Computed values

PBE predicts that AgTe₂Se [I4/mmm, tetragonal] (remark: doubtful) has a density of states N(E) averaged over approximately EF ± 0.4 eV of 0.491 states/eV per atom.
PBE predicts that Ti₄Si₃Ge [P2/m, monoclinic] ((001) biaxial strain ε∥ = -1%, ordered-cell indexing) has a density of states N(E) averaged over approximately EF ± 0.4 eV of 0.592 states/eV per atom.
PBE+D3(BJ) predicts that Sb substituting for S (site 1 of 4) in TaW3S8 [P-6m2] (12.5% Sb) has a density of states N(E) averaged over approximately EF ± 0.4 eV of 0.298 states/eV per atom.
r2SCAN gives TaNbN [P31m, trigonal] a density of states N(E) averaged over approximately EF ± 0.4 eV of 0.368 states/eV per atom.
PBE gives Hf2Zr3TiN6 [P3m1] a density of states N(E) averaged over approximately EF ± 0.4 eV of 0.332 states/eV per atom.
optB86b-vdW predicts that Pb substituting for Ta in TaVC2 [R-3m] (1 in 7) has a density of states N(E) averaged over approximately EF ± 0.4 eV of 0.417 states/eV per atom.
PBE gives nitrogen substituting for carbon (NC) in a sheet of YCBr (x_N = 12.5%) a density of states N(E) averaged over approximately EF ± 0.4 eV of 0.234 states/eV per atom.
r2SCAN+D3(BJ) predicts that VMo₃Te₅S₃ [Pm, monoclinic] has a density of states N(E) averaged over approximately EF ± 0.4 eV of 0.399 states/eV per atom and a VMo₃Te₈–VMo₃S₈ mixing energy (Pm endmembers as reference) of 11.19 meV per atom.